Simulation summary

Crystal & Case & Method & Remark & Favored charge state with the Fermi energy at the 4H-SiC VBM [e] & q at E$_F$ = E$_{CBM}$ (4H-SiC) [e] \\
\hline
C on Si's site with added H near the interface of nitrided SiO2 on the polar faces of 4H-SiC & 5.8 Å into 4H-SiC from interface 1, Si face (0001) of 4H-SiC against nitrided SiO$_2$ & HISS & one site in one model; shallow levels aren't counted & 1 & -1 \\